Mg/Hf co-doped rocksalt AlN with 25% Mg and 25% Hf on the cation sites, zero pressure, one Al24Mg12Hf12N48 SQS
functional: r2SCAN+rVV10
remark: not checked against measurements
a-axis lattice constant: 4.272 angstrom

magnesium and titanium co-doped AlN, hexagonal BN-like polymorph with planarity enforced, 25% and 25% of cation sites respectively, zero pressure, one Al24Mg12Ti12N48 SQS
functional: DFT-r2SCAN
remark: not checked against measurements
a-axis lattice constant: 3.411 angstrom
cell length c: 4.212 angstrom